Simulation summary

Q: What does optB88-vdW//rev-vdW-DF2 give for the reaction cyclo[CH(CH(CH3)2)CH2CH2CH(CH3)CH2CH2]* → cyclo[C(CH(CH3)2)CH2CH2CH(CH3)CH2CH2]* + H* on Ru(0001) (remark: not checked against measurements)?
A: The reaction energy with each species adsorbed separately is 0.36 eV.

Q: What does RPBE//rev-vdW-DF2 give for CHCHCHCCO* → CHCHCH* + CCO* on Cu(111) (remark: not checked against measurements)?
A: The reaction energy with each species adsorbed separately is 0.18 eV.

Q: What does r2SCAN+rVV10//rev-vdW-DF2 give for the reaction Ti(N(CH3)2)3(Cp)* → Ti(cyclo[CCHCHCHCH])(N(CH3)2)3* + H* on Si-terminated C54-TiSi2(111) (remark: this method puts whole depositions too far uphill; the surface itself rearranges)?
A: The reaction energy with each species adsorbed separately is 0.04 eV.

Q: What does HSE06-D3(BJ)//r2SCAN+rVV10 give for the reaction PhPO3H2 → C6H6O3P* + H* (by O-H scission, opening one of the surface's Si-O bonds; PhPO3H2 = phenylphosphonic acid) on methylated amorphous SiO2 with 2.8 × 10¹⁴ Si-CH3/cm² and 1.4 × 10¹⁴ OH/cm² (SiOCH model) (cell footprint 1.45 nm²) (remark: not checked against measurements; one patch of a glass that a learned potential made; the slab may have a lower form)?
A: The adsorbed-product state energy with respect to the isolated reactants is -0.70 eV.